With OFR2, we obtain for ScGeTaO6 (No. 102) a hole mass (harmonic mean over directions) of 1.933 m_e.
Calculations on Sn2HfGe3Se12 (No. 1) with PBEsol (remark: doubtful) yield a hole mass (harmonic mean over directions) of 0.547 m_e.